First-principles data

| Crystal | Symmetry | Theory | Remark | Energy of mixing ΔE_mix (reference states: SnSe2 and ZrSe2, both in space group R-3m) [meV atom⁻¹] |
|---|---|---|---|---|
| Zr3SnSe8 | R-3m | rev-vdW-DF2 | doubtful: it includes the strain energy of another functional's geometry | 40.95 |